Calculated properties

Formula; System; Method; Remark; Thermochemical threshold energy at 0 K [eV]
gas-phase dissociative attachment (e + Pt(CO)₃(PH₃) → CO + Pt(CO)₂(PH₃)⁻); -; B2GP-PLYP-D3(BJ)//ωB97X-D3(BJ); not checked against measurements; 0.06
the gas-phase dissociative ionization e⁻ + AlMe(OiPr) → AlMe⁺ + OiPr + 2 e⁻; -; B2GP-PLYP-D3(BJ)//ωB97X-D3(BJ); not checked against measurements; 11.19
gas-phase EI fragmentation pathway CF₃CH₂CHF₂ + e⁻ → CHF₂CHCF₃ + H⁺ + 2e⁻; parent molecule: 1,1,1,3,3-pentafluoropropane; PBE0-D3(BJ)//ωB97X-D3(BJ); -; 17.91
gas-phase ion-pair formation e⁻ + InMeF → InMe⁺ + F⁻ + e⁻; -; B2GP-PLYP-D3(BJ)//ωB97X-D3(BJ); not checked against measurements; 7.57